- HfO$_2$ (hafnium dioxide) in Pca2$_1$, #29, C substituting for O ($\mathrm{C_{O}}$), 4-fold Hf-coordinated O site, mean distance 2.18 Å, total magnetic moment 1 μB for q = +5 and 0 μB for q = +4: DD-r2SCAN + one-dimensional multiphonon theory with HSE06 coupling (remark: it has rearranged away from the named sites; one charge is never the lowest (negative U); an unsure charge correction; a lower structure may be missing; the repulsion is overstated; such values missed their lab check badly, and real capture can be far faster) hole trapping cross-section at 300 K, direct multiphonon mechanism, trap charge +4 before capture 2e-21 cm²
- alpha-quartz silicon dioxide in P3$_2$21, #154, C–F complex ($\mathrm{C_{Si}}$–$\mathrm{F_{i}}$), net spin moment: 0 μB for charge +1, 1 μB for charge 0: HISS (remark: the same atoms are lower as another defect; it has rearranged away from the named sites) offset ΔQ of the potential energy curve minima for charge states +1 and 0 11.75 amu^½ Å, largest single-atom relaxation between charge states +1 and 0 1.52 angstrom